Task: estimate the r2SCAN ΔSCF on r2SCAN+rVV10 geometries result for a surface Zn atom (bonded to 4 O; 1.4 Å below the adsorbate-free surface's top heavy atom) beside the adsorbed product of the step O-ZnEt* + OH → O-Zn(OH)* + Et (earlier: ZnEt2 binds at O-H and loses Et as C2H6) on hydroxylated w-ZnO(0001) with a bridging OH coverage of 5.6 nm⁻² (adsorbed at a surface density of 0.92 × 10¹⁴ per cm²) (remark: its lab check passed, but had no case like this; the slab has an unscreened polarization field; the product may have lower forms).
Answer: final-state term of ΔEB(Zn 2p3/2) relative to the substrate peak 0.16 eV